Simulation summary

When the etch step (*Ge)GeBr3 → *GeBr + GeBr2(g) (GeBr2 leaving) on Ge(111):H (1 H per top Ge) (1.25 nm² supercell) is calculated with r2SCAN+rVV10, the ZPE correction to the activation barrier is -0.02 eV and the zero-point energy correction to ΔE_rxn, products separated is -0.03 eV.